First-principles data

crystal; system; theory; remark; result
interstitial H in amorphous In-Ga oxide (In:Ga = 3:1); mean over sites; r²SCAN + transition-state theory; "a learned potential made the glass; not checked against measurements"; "base-10 logarithm of the transition-state-theory rate (per second) of the lowest-barrier proton migration step to another O, q = +1, 100 °C 7.2; base-10 logarithm of the transition-state-theory rate (per second) of the lowest-barrier proton migration step to another O, q = +1, 250 °C 8.6; base-10 logarithm of the transition-state-theory rate (per second) of the lowest-barrier proton migration step to another O, q = +1, 400 °C 9.6"
O vacancy occupied by a single H atom in amorphous In-Ga-Zn-O (In:Ga:Zn = 5:1:6); mean over sites; DD-PBE0 + transition-state theory with r²SCAN prefactors; "a learned potential made the glass; not checked against measurements; in r2SCAN it would probably ionise first at some sites"; "log10 rate constant (s⁻¹) at 100 °C for transfer of H from metal to oxygen forming OH, lowest-barrier path, charge state +1 -1.2; log10 rate constant (s⁻¹) at 250 °C for transfer of H from metal to oxygen forming OH, lowest-barrier path, charge state +1 2.8; log10 rate constant (s⁻¹) at 400 °C for transfer of H from metal to oxygen forming OH, lowest-barrier path, charge state +1 5.1"
doubly H-occupied O vacancy in amorphous indium gallium zinc oxide (In:Ga:Zn = 3:1:1); mean over sites; HSE06 (relaxed in HSE06) + transition-state theory with r²SCAN prefactors; "a learned potential made the glass; not checked against measurements"; "order of magnitude (log10) of the per-second rate of the lowest-barrier H hop among the metals at 100 °C, charge state 0 5.0; order of magnitude (log10) of the per-second rate of the lowest-barrier H hop among the metals at 250 °C, charge state 0 7.3; order of magnitude (log10) of the per-second rate of the lowest-barrier H hop among the metals at 400 °C, charge state 0 8.6"
O vacancy capturing one H in amorphous In-Zn-O (In:Zn = 1:2); mean over sites; r²SCAN + transition-state theory; "a learned potential made the glass; not checked against measurements; in r2SCAN it would probably ionise first at some sites"; "log10 rate constant (s⁻¹) at 100 °C for transfer of H from metal to oxygen forming OH, lowest-barrier path, charge state +1 -2.5; log10 rate constant (s⁻¹) at 250 °C for transfer of H from metal to oxygen forming OH, lowest-barrier path, charge state +1 1.9; log10 rate constant (s⁻¹) at 400 °C for transfer of H from metal to oxygen forming OH, lowest-barrier path, charge state +1 4.5"
H2 as a molecular interstitial in an amorphous oxide with cation composition In:Ga = 2:1; mean over sites beside voids; DD-PBE0 + transition-state theory with r²SCAN prefactors; "a learned potential made the glass; not checked against measurements"; "log10(Γ/s⁻¹) of the minimum-barrier H2 → H(metal) + hydroxyl transition, q = 0, T = 100 °C 3.7; log10(Γ/s⁻¹) of the minimum-barrier H2 → H(metal) + hydroxyl transition, q = 0, T = 250 °C 6.2; log10(Γ/s⁻¹) of the minimum-barrier H2 → H(metal) + hydroxyl transition, q = 0, T = 400 °C 7.5"
an O vacancy holding one H in amorphous In-Ga-Zn oxide (In:Ga:Zn = 1:1:4); mean over sites; HSE06 (relaxed in HSE06) + transition-state theory with r²SCAN prefactors; "a learned potential made the glass; not checked against measurements; in r2SCAN it would probably ionise first at some sites"; "order of magnitude (log10) of the per-second rate of the lowest-barrier H hop among the metals at 100 °C, charge state +1 -11.4; order of magnitude (log10) of the per-second rate of the lowest-barrier H hop among the metals at 250 °C, charge state +1 -4.3; order of magnitude (log10) of the per-second rate of the lowest-barrier H hop among the metals at 400 °C, charge state +1 -0.4"
an interstitial H2 molecule in amorphous InGaZnO4 of low density (5.53 g/cm³); mean over sites beside voids; HSE06 (relaxed in HSE06) + transition-state theory with r²SCAN prefactors; "a learned potential made the glass; not checked against measurements"; "log₁₀(k/s⁻¹) of the lowest-barrier H2 migration hop at 100 °C, q = 0 3.4; log₁₀(k/s⁻¹) of the lowest-barrier H2 migration hop at 250 °C, q = 0 5.8; log₁₀(k/s⁻¹) of the lowest-barrier H2 migration hop at 400 °C, q = 0 7.1"
interstitial H2 molecule in 2:1:1 amorphous In-Ga-Zn oxide (ratio In:Ga:Zn); mean over sites beside voids; HSE06 + transition-state theory with r²SCAN prefactors; "a learned potential made the glass; not checked against measurements"; "log10(Γ/s⁻¹) of the minimum-barrier H2 → H(metal) + hydroxyl transition, q = 0, T = 100 °C 5.9; log10(Γ/s⁻¹) of the minimum-barrier H2 → H(metal) + hydroxyl transition, q = 0, T = 250 °C 7.6; log10(Γ/s⁻¹) of the minimum-barrier H2 → H(metal) + hydroxyl transition, q = 0, T = 400 °C 8.6"
O vacancy occupied by a single H atom in amorphous In-Ga-Zn-O (In:Ga:Zn = 1:2:1); mean over sites; HISS + transition-state theory with r²SCAN prefactors; "a learned potential made the glass; not checked against measurements; in r2SCAN it would probably ionise first at some sites"; "order of magnitude (log10) of the per-second rate of the lowest-barrier H hop among the metals at 100 °C, charge state +1 -9.8; order of magnitude (log10) of the per-second rate of the lowest-barrier H hop among the metals at 250 °C, charge state +1 -3.1; order of magnitude (log10) of the per-second rate of the lowest-barrier H hop among the metals at 400 °C, charge state +1 0.6"
doubly H-occupied O vacancy in amorphous indium gallium zinc oxide (In:Ga:Zn = 1:1:2); mean over sites; HSE06 + transition-state theory with r²SCAN prefactors; "a learned potential made the glass; not checked against measurements; in r2SCAN it would probably ionise first at some sites"; "log10 of the lowest-barrier hop rate per second, two H on metals → H2, charge 0, 100 °C -2.6; log10 of the lowest-barrier hop rate per second, two H on metals → H2, charge 0, 250 °C 2.0; log10 of the lowest-barrier hop rate per second, two H on metals → H2, charge 0, 400 °C 4.5"
O vacancy capturing one H in amorphous Ga-Zn-O (Ga:Zn = 2:1); mean over sites; r²SCAN + transition-state theory; "a learned potential made the glass; not checked against measurements"; "order of magnitude (log10) of the per-second rate of the lowest-barrier H hop among the metals at 100 °C, charge state +1 -10.9; order of magnitude (log10) of the per-second rate of the lowest-barrier H hop among the metals at 250 °C, charge state +1 -4.0; order of magnitude (log10) of the per-second rate of the lowest-barrier H hop among the metals at 400 °C, charge state +1 -0.1"
interstitial H in amorphous In-Zn oxide (In:Zn = 5:1); mean over sites; HISS + transition-state theory with r²SCAN prefactors; "a learned potential made the glass; not checked against measurements"; "base-10 logarithm of the transition-state-theory rate (per second) of the lowest-barrier proton migration step to another O, q = +1, 100 °C 4.2; base-10 logarithm of the transition-state-theory rate (per second) of the lowest-barrier proton migration step to another O, q = +1, 250 °C 6.7; base-10 logarithm of the transition-state-theory rate (per second) of the lowest-barrier proton migration step to another O, q = +1, 400 °C 8.1"
doubly H-occupied O vacancy in amorphous indium gallium zinc oxide (In:Ga:Zn = 4:2:3); mean over sites; HISS + transition-state theory with r²SCAN prefactors; "a learned potential made the glass; not checked against measurements; in r2SCAN it would probably ionise first at some sites; a larger cell would probably lower r2SCAN's barrier at some sites"; "log10 of the lowest-barrier hop rate per second, two H on metals → one H on metal + hydroxyl, charge 0, 100 °C -1.1; log10 of the lowest-barrier hop rate per second, two H on metals → one H on metal + hydroxyl, charge 0, 250 °C 2.9; log10 of the lowest-barrier hop rate per second, two H on metals → one H on metal + hydroxyl, charge 0, 400 °C 5.2"
interstitial H in amorphous Ga-Zn oxide (Ga:Zn = 1:2); mean over sites; HSE06 + transition-state theory with r²SCAN prefactors; "a learned potential made the glass; not checked against measurements"; "base-10 logarithm of the transition-state-theory rate (per second) of the lowest-barrier proton migration step to another O, q = +1, 100 °C 6.0; base-10 logarithm of the transition-state-theory rate (per second) of the lowest-barrier proton migration step to another O, q = +1, 250 °C 8.0; base-10 logarithm of the transition-state-theory rate (per second) of the lowest-barrier proton migration step to another O, q = +1, 400 °C 9.1"
H interstitial in amorphous In-Ga-Zn-O (In:Ga:Zn = 2:1:3); mean over sites; HSE06 (relaxed in HSE06) + transition-state theory with r²SCAN prefactors; "a learned potential made the glass; not checked against measurements; in r2SCAN it would probably ionise first at some sites"; "order of magnitude (log10) of the per-second rate of the lowest-barrier H hop among the metals at 100 °C, charge state -1 3.0; order of magnitude (log10) of the per-second rate of the lowest-barrier H hop among the metals at 250 °C, charge state -1 6.0; order of magnitude (log10) of the per-second rate of the lowest-barrier H hop among the metals at 400 °C, charge state -1 7.6"
O vacancy capturing one H in amorphous In-Zn-O (In:Zn = 1:1); mean over sites; r²SCAN + transition-state theory; "a learned potential made the glass; not checked against measurements; in r2SCAN it would probably ionise first at some sites"; "log10 rate constant (s⁻¹) at 100 °C for transfer of H from metal to oxygen forming OH, lowest-barrier path, charge state +1 -1.9; log10 rate constant (s⁻¹) at 250 °C for transfer of H from metal to oxygen forming OH, lowest-barrier path, charge state +1 2.4; log10 rate constant (s⁻¹) at 400 °C for transfer of H from metal to oxygen forming OH, lowest-barrier path, charge state +1 4.8"
doubly H-occupied O vacancy in amorphous indium gallium zinc oxide (In:Ga:Zn = 2:3:1); mean over sites; DD-PBE0 + transition-state theory with r²SCAN prefactors; "a learned potential made the glass; not checked against measurements; in r2SCAN it would probably ionise first at some sites"; "order of magnitude (log10) of the per-second rate of the lowest-barrier H hop among the metals at 100 °C, charge state 0 -2.8; order of magnitude (log10) of the per-second rate of the lowest-barrier H hop among the metals at 250 °C, charge state 0 1.7; order of magnitude (log10) of the per-second rate of the lowest-barrier H hop among the metals at 400 °C, charge state 0 4.2"
interstitial H2 molecule in 1:3:6 amorphous In-Ga-Zn oxide (ratio In:Ga:Zn); mean over sites beside voids; DD-PBE0 + transition-state theory with r²SCAN prefactors; "a learned potential made the glass; not checked against measurements"; "log10(Γ/s⁻¹) of the minimum-barrier H2 → H(metal) + hydroxyl transition, q = 0, T = 100 °C 5.3; log10(Γ/s⁻¹) of the minimum-barrier H2 → H(metal) + hydroxyl transition, q = 0, T = 250 °C 7.1; log10(Γ/s⁻¹) of the minimum-barrier H2 → H(metal) + hydroxyl transition, q = 0, T = 400 °C 8.1"
H interstitial in amorphous In-Ga-Zn-O (In:Ga:Zn = 10:1:1); mean over sites; HSE06 + transition-state theory with r²SCAN prefactors; "a learned potential made the glass; not checked against measurements; in r2SCAN it would probably ionise first at some sites"; "order of magnitude (log10) of the per-second rate of the lowest-barrier H hop among the metals at 100 °C, charge state -1 1.9; order of magnitude (log10) of the per-second rate of the lowest-barrier H hop among the metals at 250 °C, charge state -1 5.1; order of magnitude (log10) of the per-second rate of the lowest-barrier H hop among the metals at 400 °C, charge state -1 6.9"
interstitial H in amorphous In-Ga oxide (In:Ga = 1:1); mean over sites; HSE06 + transition-state theory with r²SCAN prefactors; "a learned potential made the glass; not checked against measurements"; "base-10 logarithm of the transition-state-theory rate (per second) of the lowest-barrier proton migration step to another O, q = +1, 100 °C 4.3; base-10 logarithm of the transition-state-theory rate (per second) of the lowest-barrier proton migration step to another O, q = +1, 250 °C 6.8; base-10 logarithm of the transition-state-theory rate (per second) of the lowest-barrier proton migration step to another O, q = +1, 400 °C 8.0"
V_O+2H complex in a-InZnO (In:Zn = 1:3); mean over sites; HSE06 + transition-state theory with r²SCAN prefactors; "a learned potential made the glass; not checked against measurements"; "order of magnitude (log10) of the per-second rate of the lowest-barrier H hop among the metals at 100 °C, charge state 0 4.4; order of magnitude (log10) of the per-second rate of the lowest-barrier H hop among the metals at 250 °C, charge state 0 6.9; order of magnitude (log10) of the per-second rate of the lowest-barrier H hop among the metals at 400 °C, charge state 0 8.3"
an O vacancy holding one H in amorphous In-Ga-Zn oxide (In:Ga:Zn = 3:2:1); mean over sites; HSE06 (relaxed in HSE06) + transition-state theory with r²SCAN prefactors; "a learned potential made the glass; not checked against measurements; in r2SCAN it would probably ionise first at some sites"; "order of magnitude (log10) of the per-second rate of the lowest-barrier H hop among the metals at 100 °C, charge state +1 -8.2; order of magnitude (log10) of the per-second rate of the lowest-barrier H hop among the metals at 250 °C, charge state +1 -2.1; order of magnitude (log10) of the per-second rate of the lowest-barrier H hop among the metals at 400 °C, charge state +1 1.0"
interstitial H in amorphous Ga-Zn-O with an Ga/Zn atomic ratio of 1/1; mean over sites; HSE06 + transition-state theory with r²SCAN prefactors; "a learned potential made the glass; not checked against measurements; in r2SCAN it would probably ionise first at some sites"; "order of magnitude (log10) of the per-second rate of the lowest-barrier H hop among the metals at 100 °C, charge state -1 2.5; order of magnitude (log10) of the per-second rate of the lowest-barrier H hop among the metals at 250 °C, charge state -1 5.5; order of magnitude (log10) of the per-second rate of the lowest-barrier H hop among the metals at 400 °C, charge state -1 7.2"
V_O+2H complex in a-GaZnO (Ga:Zn = 1:5); mean over sites; HSE06 + transition-state theory with r²SCAN prefactors; "a learned potential made the glass; not checked against measurements"; "order of magnitude (log10) of the per-second rate of the lowest-barrier H hop among the metals at 100 °C, charge state 0 4.2; order of magnitude (log10) of the per-second rate of the lowest-barrier H hop among the metals at 250 °C, charge state 0 6.8; order of magnitude (log10) of the per-second rate of the lowest-barrier H hop among the metals at 400 °C, charge state 0 8.2"